First-principles data

DFT-PBEsol predicts that tetragonal ordered In₀.₂Al₀.₈As₀.₈Sb₀.₂ [I-4m2, No. 119] (+2.4% (001) biaxial strain) has a calculated lowest direct bandgap of 0.797 eV. r2SCAN+rVV10 predicts that PdPtSe2O6 [P-1] (-3% uniaxial strain along [001], other dimensions held) has a hole conductivity effective mass (directional harmonic mean) of 1.976 m₀.